With hybrid DFT (HSE06), we obtain for Hf on Al's site next to interstitial O in α-Al2O3 [R-3c] (in its lowest form at each charge) (remark: not checked against measurements) a change in formation energy at a hydrostatic volume change of -1.5% (charge -1, Fermi level at the valence band top) of 446 meV, a change in formation energy at a hydrostatic volume change of +1.5% (charge -1, Fermi level at the valence band top) of -435 meV, a change in formation energy at -2% biaxial strain in the (001) plane (charge -1, Fermi level at the valence band top) of 917 meV, a change in formation energy at +2% biaxial strain in the (001) plane (charge -1, Fermi level at the valence band top) of -1120 meV, a change in formation energy at -1% strain under uniaxial stress along [100] in the most favourable orientation (charge -1, Fermi level at the valence band top) of 123 meV and a change in formation energy at +1% strain under uniaxial stress along [100] in the most favourable orientation (charge -1, Fermi level at the valence band top) of -249 meV.